DFT results

Q: What does r2SCAN+U give for sodium barium chromium oxide (Na2BaCrO4) in #121?
A: The effective mass of electrons in the (001) plane is 4.1 mₑ and the electron m* (∥ c) is 10 mₑ.

Task: estimate the r2SCAN+U result for barium nickel scandium oxide (BaNi2Sc8O15) in #36.
Answer: hole effective mass along the c axis 20 mₑ

Task: estimate the r2SCAN+rVV10 result for manganese tantalum selenide (Mn2TaSe6) in #12.
Answer: d(log moment)/d(log volume) 0.40 and bulk modulus 30.4 GPa

Task: estimate the DFT-r2SCAN result for FrClF4 in #15.
Answer: NN Cl–F separation 1.81 Å and NN Fr–F separation 3.19 Å

Q: What does DFT-r2SCAN give for the La-Ni-Ir-Sn compound LaNiIrSn2 in #129?
A: The L* value is 77, the a* is -1, the b* value is 9 and the chroma C* is 9.

Q: What does DFT-r2SCAN give for lanthanum magnesium zinc germanide (LaMgZnGe2) in #119?
A: The avg. Bader vol. (La) is 23.7 Å³, the avg. Bader vol. (Mg) is 6.3 Å³, the avg. Bader vol. (Zn) is 18.9 Å³ and the avg. Bader vol. (Ge) is 28.1 Å³.

Q: What does DFT-r2SCAN give for calcium iridium aluminum silicide (CaIr2AlSi) in #129?
A: The ε_2 at 3 eV excluding the intraband (Drude) term is 13 and the ε_2 at 5 eV excluding the intraband (Drude) term is 6.0.

Task: estimate the r2SCAN+U result for yttrium copper cobalt oxide (YCu3Co4O12) in #204.
Answer: band gap pressure coefficient 6.8 meV/GPa, theoretical band gap volume deformation potential -1.69 eV, theoretical direct-gap volume deformation potential a_V -1.67 eV and bulk modulus 249 GPa

Task: estimate the DFT-HSE06 result for lithium calcium arsenide (Li4CaAs2) in #166.
Answer: theoretical band gap 1.55 eV

Task: estimate the DFT-r2SCAN result for barium indium rhodium oxide (Ba3InRh2O9) in #194.
Answer: effective mass of electrons in the (001) plane 5.2 mₑ and electron m* (∥ c) 4.9 mₑ

Q: What does DFT-r2SCAN give for the Ir-Co-Ga compound Ir2CoGa in #123?
A: The avg. Bader vol. (Ir) is 17.3 Å³, the avg. Bader vol. (Co) is 9.5 Å³ and the avg. Bader vol. (Ga) is 9.5 Å³.

Q: What does DFT-r2SCAN give for strontium platinum gallium germanide (Sr2Pt3GaGe4) in #115?
A: The volume-normalised absorption cross-section of a small spherical particle in water over 400–700 nm is 25 μm²/μm³ and the volume-normalised absorption cross-section of a small spherical particle in water over 700–1350 nm is 5.9 μm²/μm³.

Task: estimate the DFT-r2SCAN result for the Ba-Ag-Ga compound BaAg10Ga2 in #69.
Answer: ε_2 at 0.5 eV excluding the intraband (Drude) term 74, ε_2 at 0.75 eV excluding the intraband (Drude) term 66, ε_2 at 1 eV excluding the intraband (Drude) term 61, ε_2 at 1.25 eV excluding the intraband (Drude) term 38, ε_2 at 1.5 eV excluding the intraband (Drude) term 26 and ε_2 at 2 eV excluding the intraband (Drude) term 11

Q: What does DFT-r2SCAN give for Sc8Ge3AsTe4 in #166?
A: The reflectance (λ = 450 nm) is 39 %, the reflectance (λ = 550 nm) is 38 %, the reflectance (λ = 633 nm) is 45 % and the reflectance (λ = 650 nm) is 45 %.

Q: What does r2SCAN+rVV10 give for CdC2O2N2H6I2 in P-1?
A: The C24 is -0.3 GPa, the C25 is -1.0 GPa, the C26 is -5.5 GPa, the C34 is -12.1 GPa, the C35 is -3.6 GPa and the C36 is -1.4 GPa.

Task: estimate the DFT-r2SCAN result for the Fe-Ni compound FeNi4 in #71.
Answer: bulk modulus B 212 GPa